DFT results

1. Al2In2PAsSb2 in Fmm2, +2% uniaxial strain along [100]: hybrid DFT (HSE06) cell length a 8.682 Å, b-axis length 8.620 Å, unit cell dimension c 12.05 Å, density 4.664 g/cm³, mean nearest-neighbour (NN) spacing 2.547 Å, d_min(P–first shell) 2.452 Å
2. BiAsSe in C2/m, at 2 GPa: r2SCAN+D3(BJ) cell length a 5.666 Å, b-axis length 5.619 Å, unit cell dimension c 9.898 Å, density 7.650 g/cm³, mean nearest-neighbour (NN) spacing 2.686 Å, d_min(As–first shell) 2.454 Å
3. monoclinic ScInF4 in C2/c: DFT (r2SCAN) cell length a 13.42 Å, b-axis length 5.235 Å, unit cell dimension c 5.734 Å, density 4.045 g/cm³, mean nearest-neighbour (NN) spacing 2.082 Å, angle between the a and c axes of the conventional cell 106.1 °
4. tetragonal ZnGa2GeN4 in I-42m, +3% (001) biaxial strain: DFT (r2SCAN) cell length a 4.667 Å, unit cell dimension c 8.574 Å, density 5.930 g/cm³, mean nearest-neighbour (NN) spacing 1.923 Å, d_min(N–first shell) 1.877 Å, maximum first-shell N–neighbour separation r_max 2.064 Å